Compound & Symmetry & Method & Shear modulus G [GPa] & Young's modulus [GPa] \\
\hline
GaGeO2 & R-3m & DFT-r2SCAN & 76 & 196 \\
Sc4ZrN4 & R-3m & DFT-r2SCAN & 94 & 236 \\